Simulation summary

Task: estimate the r2SCAN+rVV10 result for a surface F atom (bonded to Al of the adsorbate; 0.7 Å below the adsorbate-free surface's top heavy atom) beside reacted AlCl3 (split into AlCl2F (with F from the slab, on F) and Cl (on Si)) on Si(100)-(2×1):F with F–Si–Si–F dimers (coverage 0.85 × 10¹⁴ cm⁻²) (remark: other products may be lower).
Answer: bond length F-Al (to the adsorbate) 1.68 Å

Task: estimate the r2SCAN+rVV10 result for an F atom (bonded to Al of the surface) of reacted CF2 (split into CF (on Al) and F (on Al)) on clean Al(111) surface (coverage 0.91 × 10¹⁴ cm⁻²) (remark: other products may be lower).
Answer: bond length F-Al (to the surface) 1.68 Å and height above the adsorbate-free surface's top heavy atom 2.1 Å